Within rev-vdW-DF2//r2SCAN+rVV10, the etch step F2(g) → 2 F (together on a further Si), with the surface's Si-Si and Si-H parted, and Si-H formed (the first reaction of F2 near the Si-Si dimer bond of (*Si)2(*SiH)SiF) on Si(100)(2×1)-H, one H atop each dimer atom (1.18 nm² cell) (remark: r2SCAN+rVV10 missed its lab check on barriers; another bond may react more easily; other bonds change too; the saddle may be that of another motion) is found to have a transition-state energy relative to the final state, ETS − EFS of 7.01 eV.

The etch step (*CH2)2(*O)SiF + HF(g) + NH3(g) → (*CH2)(*O)SiF2 + *CH3 + NH3(g) (HF breaking the Si-C back bond, with NH3 as the proton's relay; CH2 in place of two of the site's O neighbours) on hydroxylated α-cristobalite SiO2(101) surface with a single-silanol density of 4.9 OH/nm² (1.63 nm² cell) was studied in ωB97M-V//r2SCAN+rVV10 with a CCSD(T) cluster correction (remark: r2SCAN+rVV10 missed its lab check on barriers; a higher saddle may lie on the way; the saddle covers only a later part of the step; the saddle covers only part of the step), where its reverse activation energy from the adsorbed products equals 1.86 eV.